Mg1 Te3 Zn2 [P-4m2], [100], [001] shear strain component = +6.75%; PBEsol; mean electron effective mass 0.11 m_e
ordered Hf0.25Zr0.75O2 [Cmmm]; GLLB-SC (remark: doubtful); mean electron effective mass 0.99 m_e